Formula & Space group & Functional & Remark & Energy of mixing ΔE_mix (reference states: Cs2ThBr5I and Cs2ThCl5I, both in space group I4mm) [meV atom⁻¹] \\
\hline
Cs2ThBr2Cl3I & Fmm2 & HISS & doubtful: it includes the strain energy of another functional's geometry & 0.518 \\